crystal & symmetry & method & polycrystalline longitudinal elastic wave velocity v$_{l}$ [km/s] & polycrystalline transverse sound velocity [km/s] & elastic Debye temperature θ$_{D}$ [K] \\
\hline
ordered In$_{0.2}$Al$_{0.8}$Sb & No. 44 & DFT-PBEsol & 4.376 & 2.437 & 259.6 \\
Ca2 Hf1 Sb4 V1 & No. 10 & DFT-PBEsol & 3.848 & 2.043 & 230.0 \\
Sc2Zr2CoNiZn2 & I4mm & DFT-PBEsol & 5.043 & 2.516 & 329.3 \\
Ca1 Cd3 Ru2 Zn6 & No. 160 & DFT-PBEsol & 4.377 & 2.222 & 292.6 \\
Cd1 Cu2 S1 Se1 Si1 Te2 & No. 1 & DFT-PBEsol & 4.200 & 2.117 & 246.7 \\
GaAl2NP2 & Cm & DFT-PBEsol & 7.517 & 4.224 & 549.8 \\
LiTaOsSi & F-43m & PET-OMat-S+D3(BJ) (machine-learned potential) & 5.380 & 2.970 & 412.8 \\
Cs2 Pd1 Pt2 Se4 & No. 69 & DFT-PBEsol & 2.134 & 1.093 & 119.2 \\
InGa2AlSb3As & Amm2 & DFT-PBEsol & 4.134 & 2.306 & 249.9 \\
Ge1 In3 Sb3 Sn2 & No. 146 & DFT-PBEsol & 3.156 & 1.644 & 182.1 \\
Ca6 Se8 Zr1 & No. 225 & PET-OMAD-S (machine-learned potential) & 4.414 & 2.542 & 282.4 \\
Ga3 N4 Ti1 & No. 221 & DFT-PBEsol & 7.476 & 4.109 & 641.4 \\
Ti6Ga2O & Fm-3m & MACE-MPA-0 (machine-learned potential) & 6.294 & 2.925 & 396.8 \\
Pt6ZnSb & Fm-3m & PET-OMat-S (machine-learned potential) & 3.784 & 1.576 & 210.6 \\
Ir7 Rh1 & No. 225 & PET-OMat-S (machine-learned potential) & 5.346 & 3.127 & 423.9 \\
ordered Ga$_{0.5}$Al$_{0.5}$BAs$_{2}$ & No. 38 & DFT-PBEsol & 6.134 & 3.640 & 458.5 \\
In1 O1 Y3 & No. 221 & MACE-MPA-0 (machine-learned potential) & 4.746 & 2.807 & 328.3 \\
Cu3 S2 Sb1 Te2 & No. 35 & DFT-PBEsol & 3.771 & 1.358 & 161.8 \\
Hf1 Ir1 Mg1 Rh1 & No. 216 & SevenNet-l3i5 (machine-learned potential) & 4.245 & 1.839 & 244.1 \\
ordered BaScAs$_{0.25}$P$_{0.75}$ & No. 107 & DFT-PBEsol & 3.280 & 1.826 & 193.1 \\
Cr1 Cu1 Fe4 & No. 216 & PET-OMat-S (machine-learned potential) & 5.595 & 3.296 & 474.1 \\
Ba2SrMg & F-43m & MACE-MPA-0 (machine-learned potential) & 2.090 & 0.972 & 90.03 \\
Mo1 Nb3 W2 & No. 38 & DFT-PBEsol & 5.363 & 2.631 & 346.4 \\
ordered Al$_{0.75}$Ga$_{0.25}$P$_{0.5}$Sb$_{0.5}$ & No. 5 & PET-OMAD-S+D3(BJ) (machine-learned potential) & 5.372 & 2.956 & 342.7 \\
ordered BaSn$_{0.5}$Ge$_{0.5}$O$_{3}$ & No. 4 & DFT-PBEsol & 4.248 & 2.293 & 293.9 \\
ordered Zr$_{1.5}$Ti$_{0.5}$Pd & No. 38 & DFT-HSE06 & 5.090 & 2.570 & 321.6 \\
As1 Ba2 Lu1 O6 & No. 225 & DFT-PBEsol & 6.065 & 3.522 & 490.6 \\
Rh2Ni2Mg3In & Fmmm & DFT-HSE06 & 5.515 & 3.149 & 426.4 \\
Ag1 Al4 Cu3 Ta4 & No. 10 & DFT-PBEsol & 5.502 & 3.176 & 429.3 \\
Hf2 Li3 Se6 Zr1 & No. 162 & DFT-PBEsol & 4.057 & 2.439 & 300.0 \\
Al1 Ga1 In1 P2 Sb1 & No. 8 & DFT-PBEsol & 4.898 & 2.708 & 308.7 \\
La3 S3 Se2 Te1 Tl3 & No. 8 & DFT-PBEsol & 3.132 & 1.712 & 182.2 \\